crystal & symmetry & case & functional & remark & result \\
\hline
cubic ordered W0.75Mo0.25 & #225 & - & LDA & - & mean atomic volume 15.3 A^3/atom \\
tetragonal ordered Ba0.5Ca0.5Eu2 & #123 & - & SevenNet-0 (machine-learned potential) & - & ΔHf 0.00 eV per atom \\
orthorhombic LiInSeS & #24 & - & rev-vdW-DF2 & - & mean atomic volume 24.7 A^3/atom \\
monoclinic InSbTeSSe & #6 & - & r2SCAN+D3(BJ) & - & density 5.127 g/cm^3; nearest-neighbor distance averaged over all atoms 2.587 Å; a-axis length 6.467 Å; lattice constant b 5.805 Å; lattice parameter c 8.276 Å; cell angle beta (conventional cell) 97.82 deg \\
Au2SiS3 & Cc & - & PBEsol & - & density 6.887 g/cm^3; nearest-neighbor distance averaged over all atoms 2.200 Å; a-axis length 6.342 Å; lattice constant b 12.44 Å; lattice parameter c 6.345 Å; cell angle beta (conventional cell) 92.84 deg \\
tetragonal CaLiBi intermetallic & #139 & cell parameters taken from CaMgBi & HSE06 & - & density of electronic states g(E) within roughly 0.2 eV on either side of the Fermi level 0.182 states/eV per atom \\
MgB2SeS3 & Cm & - & r2SCAN+D3(BJ)-ATM & doubtful: it includes the strain energy of another functional's geometry & enthalpy of mixing ΔH_mix from the I4/m end members MgB2S4 and MgB2Se4 3.228 meV/atom \\
rhombohedral Ba2CoGa intermetallic & #160 & uniaxial strain ε = +1% along [11-20] & HSE06 & doubtful & Fermi-surface average of vF 2.598 10⁵ m/s \\